DFT results

| Crystal | Space group | System | Theory | Remark | Result |
|---|---|---|---|---|---|
| Mg2Si3GeO10 | P-1 | - | DFT-r2SCAN | - | total (electronic + ionic) dielectric constant 8.4 |
| GeS2 (germanium disulfide) | I-42d | uniaxial strain ∥ [110]: -2.4% | MACE-MPA-0 (machine-learned potential) | without LO-TO splitting | highest Γ-point phonon frequency 351 1/cm |